formula, symmetry, functional, remark, formation energy per atom [eV/atom]
Sb3Al3N2As4, "P3m1, trigonal", MACE-MPA-0 (machine-learned potential), -, 0.01
AlInSc2N4, "P4mm, tetragonal", HSE06 hybrid DFT, -, -1.19
tetragonal LaVO4, I41/amd, DFT (PBEsol), -, -3.11
Ti3Si, Pm-3m, DFT-LDA, -, -0.50
BaK2S2, "I4/mmm, tetragonal", BEEF-vdW, -, -1.25
ZrHf2S3Se3, "P3m1, trigonal", MACE-MPA-0+D3(BJ) (machine-learned potential), -, -1.52
CdCu2GeSe2Te2, "Fmm2, orthorhombic", HSE06 hybrid DFT, -, -0.37
SnNiLa2, "R3m, rhombohedral", DFT (PBEsol), -, -0.46
ordered Mg0.5Cd0.5Se, "P-4m2, tetragonal", PET-OMAD-S+D3(BJ) (machine-learned potential), -, -0.82
NiIrSi2, "Pmc2_1, orthorhombic", r2SCAN meta-GGA, -, -0.61
ordered PbS0.75Te0.25, "R3m, rhombohedral", vdW-DF2, -, -0.53
Al2Lu3Y3O2, "Fmmm, orthorhombic", MACE-MPA-0 (machine-learned potential), -, -1.42
ordered Ba0.5Sr0.5Cu2, "P6/mmm, hexagonal", rMS-RPBEl, doubtful: it includes the strain energy of another functional's geometry, 0.02
GaCu2Ti, "P6_3/mmc, hexagonal", rev-vdW-DF2, -, -0.21
A15 PbV3, "Pm-3n, cubic", r2SCAN meta-GGA, -, 0.17
SnSi2Ge4C, "Pm, monoclinic", DFT (PBEsol), -, 0.32
Pt2MgCaO6, "R3, rhombohedral", DFT (PBEsol), -, -1.50
Al4Pt4RhIr, "C2/m, monoclinic", r2SCAN meta-GGA, -, -0.90
Ga2Cu2ScCa, "P-3m1, trigonal", HSE06 hybrid DFT, -, -0.48
BiCsO2, "C2/c, monoclinic", WC, doubtful: it includes the strain energy of another functional's geometry, -1.32
Sc2Ge, P-3m1, revTPSS, doubtful: it includes the strain energy of another functional's geometry, -0.30
Sn3Si, Pmma, r2SCAN+SOC, -, 0.11
MnCu2SiS3Te, "Cm, monoclinic", DFT (PBEsol), not the ground state, -0.37
LaFBrI, R3m, rVV10, -, -2.89